At the hybrid DFT (HSE06) level, a v_Ba (q = 0) center (site 1 of 2) in tetragonal Ba2F2BrI [#99] (24-atom simulation cell) shows a mean outward NN displacement Δr around the defect of 0.239 Å and a max. displacement of host atoms of 2.369 Å.